Computed values

According to PBEsol ΔSCF on r²SCAN+rVV10 geometries, a surface N atom (bonded to H and 2 Si; accepting an H bond from O, donating an H bond to O; 1.4 Å below the surface's top heavy atom; one of 9 alike) of OH/NH-terminated β-Si3N4(0001) with 6.0 OH nm⁻² and 6.0 NH nm⁻² (remark: its lab check passed, but had no case like this; the surface is metastable, as it has a lower form) has a core-level N 1s binding energy (from the vacuum level, calibrated to one measured line) of 403.66 eV and a core-level N 1s binding-energy shift (relative to the substrate's own line) of 0.74 eV.
According to HSE06 ΔSCF on r²SCAN+rVV10 geometries, an N atom (in C3H10NOSi; bonded to 2 C and Si; accepting an H bond from O) of the adsorbed product of the step O-SiMe2(NMe2)* + H2O → O-SiMe(NMe2)(OH)* + CH4 (earlier: SiMe2(NMe2)2 binds at O-H and loses NMe2 as HNMe2) on (101) face of alpha-cristobalite SiO2 carrying 4.9 hydroxyls per square nanometre as single silanols (coverage = 0.61/nm2) (remark: its lab check passed, but had no case like this; the product may have lower forms) has a core-level N 1s binding energy (from the vacuum level of the adsorbate-free surface, calibrated to one measured line) of 404.30 eV.
At the HSE06 ΔSCF on r²SCAN+rVV10 geometries level, an N atom (bonded to 2 C and Hf, and to Hf of the surface) of intact adsorbed HfCp(NMe2)3 on hydroxylated monoclinic HfO2(-111), with 2.3 terminal OH and 2.3 bridging OH per nm² (coverage 0.76 per nm²) (remark: its lab check passed, but had no case like this) shows a core-level N 1s binding energy (from the vacuum level of the adsorbate-free surface, calibrated to one measured line) of 403.62 eV.
At the r²SCAN ΔSCF on r²SCAN+rVV10 geometries level, an N atom (in C4H13N2OTi; bonded to 2 C and Ti; one of 2 alike) of the adsorbed product of the step O-Ti(NMe2)3* + H2O → O-Ti(NMe2)2(OH)* + HNMe2 (earlier: Ti(NMe2)4 binds at O-H and loses NMe2 as HNMe2) on anatase TiO2(001) hydroxylated to 4.7 terminal OH groups/nm² (coverage = 0.78/nm2) (remark: its lab check passed, but had no case like this; the real surface's full reconstruction is left out; the product may have lower forms) shows a core-level N 1s binding energy (from the vacuum level of the adsorbate-free surface, calibrated to one measured line) of 402.86 eV.
According to PBEsol ΔSCF on r²SCAN+rVV10 geometries, an N atom (bonded to 3 C, and to Mo of the surface) of intact adsorbed NEt3 on bare Mo(110) (coverage 0.89 per nm²) (remark: its lab check passed, but had no case like this) has a core-level N 1s binding energy (from the Fermi level, calibrated to one measured line) of 400.18 eV.
According to r²SCAN ΔSCF on r²SCAN+rVV10 geometries, an N atom (bonded to C and N, and to Ru of the surface) of intact adsorbed 1,2,4-triazole on Ru(0001) fully covered with fcc-site H (coverage = 0.99/nm2) (remark: its lab check passed, but had no case like this) has a core-level N 1s binding energy (from the Fermi level, calibrated to one measured line) of 399.92 eV.
According to RPBE ΔSCF on r²SCAN+rVV10 geometries, an N atom (in C9H17HfN2; bonded to 2 C and Hf, and to Ti of the surface; one of 2 alike) of the adsorbed product of the step HfCp(NMe2)3 → Hf(C5H5)(NMe2)2* + NMe2* on bare TiN(100) (coverage 0.86 per nm²) (remark: its lab check passed, but had no case like this; the program warned about the relaxation's electronic state; the product may have lower forms; the hole is probably overscreened in this small cell) has a core-level N 1s binding energy (from the Fermi level, calibrated to one measured line) of 399.18 eV and a core-level N 1s binding-energy shift (relative to the substrate's own line) of 1.96 eV.
At the HSE06 ΔSCF on r²SCAN+rVV10 geometries level, an N atom (in C4H13N2Si; bonded to 2 C and Si) of reacted SiH(NMe2)3 (split into C4H13N2Si (on Al and N) and C2H6N (on Al)) on bare AlN(10-10) (coverage 1.08 per nm²) (remark: its lab check passed, but had no case like this; other products may be lower) shows a core-level N 1s binding energy (from the vacuum level of the adsorbate-free surface, calibrated to one measured line) of 403.53 eV and a core-level N 1s binding-energy shift (relative to the substrate's own line) of 2.40 eV.
At the PBEsol ΔSCF on r²SCAN+rVV10 geometries level, an N atom (bonded to 2 C and Sn; N-C 1.44 to 1.46 Å, N-Sn 2.06 Å; one of 2 alike) of intact adsorbed Sn(NMe2)4 on bare Si(100) in the p(2×2) buckled-dimer reconstruction (coverage = 0.85/nm2) (remark: its lab check passed, but had no case like this; at best metastable, as a reacted form is lower) shows a core-level N 1s binding energy (from the vacuum level of the adsorbate-free surface, calibrated to one measured line) of 403.15 eV.